Crystal  Symmetry  Case  Theory  Remark  Surface formation energy [J/m²]
hexagonal lithium tantalum oxide (LiTaO₂)  P6₃/mmc  (0001) slab  r2SCAN  may be polar  2.2
tetragonal Na-Li-In-Bi compound NaLiInBi (001) surface  P4/nmm  -  r2SCAN  -  0.4